DFT results

[r2SCAN+SOC] orthorhombic Ti5TaRu6 (001) in Immm, film thickness 19.5 Å: calculated band gap = 0.00 eV
[MACE-MPA-0 (machine-learned potential)] Sn2Ge4Te3S3 in Pm (remark: doubtful: it relaxed to a cell whose proportions differ from the given one's by over 8%): volume = 27.9 Å³/atom
[HSE06+D3(BJ)] triclinic SiSSe in P-1, arsenic incorporated on the sulfur sublattice (As_S), on 1 of 12 sublattice sites (remark: doubtful: it includes the strain energy of another functional's geometry): substitution energy = 2.30 eV
[DFT-PBEsol] Th2S2SeH2, bismuth incorporated on the selenium sublattice (Bi_Se) in a sheet, on 1 of 4 sublattice sites: net spin moment of the cell = 1 μB, largest spin moment on one atom = 0.284 μB
[DFT (r2SCAN)] rhombohedral Hf2V3Pt in R-3m: lattice constant a = 5.082 Å, lattice constant c = 13.09 Å
[DFT (r2SCAN)] orthorhombic Y2InN (001) in Cmcm, film thickness 9.6 Å: surface energy = 0.99 J/m2
[DFT-PBEsol] monoclinic Ca4CuNi3Si8 in C2/m: formation energy = -0.56 eV/atom
[DFT (r2SCAN)] orthorhombic Ca5NbN4F2 in Amm2, bismuth incorporated on the niobium sublattice (Bi_Nb), on 1 of 4 sublattice sites: substitution energy = 5.28 eV
[rSCAN] tetragonal Al4P2BiAs in I-4: mean electron effective mass = 0.26 m_e
[HISS] tetragonal YRh2Zn2 (101) in P4/mbm, film thickness 11.2 Å (remark: doubtful: it includes the strain energy of another functional's geometry): surface energy = 1.14 J/m2
[evGW0@PBEsol] rhombohedral ordered InSe0.875S0.125 in R3m: calculated band gap = 1.19 eV
[MACE-MPA-0 (machine-learned potential)] Ba2AuGa3Ge4 in P-4m2, neutral Ga vacancy (5-fold site), 30-atom cell, from the pure elements: formation energy = 0.87 eV
[DFT (r2SCAN)] monoclinic Mg3RhAg in C2/c: lattice constant a = 4.579 Å, lattice constant b = 16.39 Å, lattice constant c = 4.584 Å
[DFT-PBEsol] monoclinic Sr2PtI in P2_1/m: density of states within about 0.2 eV of the Fermi level = 0.417 states/eV per atom, shear modulus (Hill average) = 16.99 GPa, Young's modulus (Hill average) = 43.62 GPa, Poisson's ratio (Hill average) = 0.283, longitudinal speed of sound in a polycrystal = 2.929 km/s, transverse speed of sound in a polycrystal = 1.610 km/s
[r2SCAN+D3(BJ)-ATM] La2Zr2O5Te2 in I4/mmm: hole mass (harmonic mean over directions) = 0.501 m_e
[DFT (r2SCAN)] SrZrTeO6 in P312, neutral O vacancy, 27-atom cell, from the pure elements: formation energy = 3.34 eV
[DFT (LDA)] rhombohedral IrNi in R-3m, gold incorporated on the nickel sublattice (Au_Ni), on 1 of 16 sublattice sites: density of states within about 0.4 eV of the Fermi level = 1.546 states/eV per atom
[r2SCAN+SOC] orthorhombic SrAgAl2Si (100) in Imm2, film thickness 4.2 Å: calculated band gap = 0.00 eV
[DFT-PBEsol] Sc4Ru3Co in I4/mmm, (100) surface, 4.4 Å film: calculated band gap = 0.00 eV
[hybrid DFT (HSE06)] CoRh3Te4Br4 in R3m: calculated band gap = 1.49 eV
[DFT (r2SCAN)] α-trizinc divanadate, indium incorporated on the zinc sublattice (In_Zn) (site 1 of 2), on 1 of 6 sublattice sites: lattice constant a = 6.093 Å, lattice constant b = 11.57 Å, lattice constant c = 8.383 Å, mean distance from the doped site to its 6 nearest neighbours = 2.155 Å, change in volume per atom = 2.612 %
[hybrid DFT (HSE06)] hexagonal LuFe4B in P6/mmm, oxygen incorporated on the boron sublattice (O_B), on 1 of 6 sublattice sites: net spin moment of the cell = 56.3 μB, largest spin moment on one atom = 2.935 μB
[MS1] tetragonal BaBr2F8 (barium tetrafluoridobromate(III)) in I-4, oxygen incorporated on the fluorine sublattice (O_F) (site 2 of 4), on 1 of 32 sublattice sites (remark: doubtful: it includes the strain energy of another functional's geometry): substitution energy = 2.14 eV
[DFT-PBEsol] Y5Ni2Bi in Fmmm, neutral Ni-on-Y antisite (14-fold site), 32-atom cell, from the pure elements: formation energy = 0.18 eV